Mg6Zn7 in R-3m; r2SCAN meta-GGA; unscreened free-electron (Drude) plasma energy 6.16 eV; smallest principal value of unscreened ħω_p 5.80 eV; lowest plasmon excitation energy 11.87 eV; negative of the ratio of the real to the imaginary part of the permittivity at 633 nm 1.4; solar absorptance at zero transmittance 17 %; luminous transmittance of a 10 nm thick film 13 %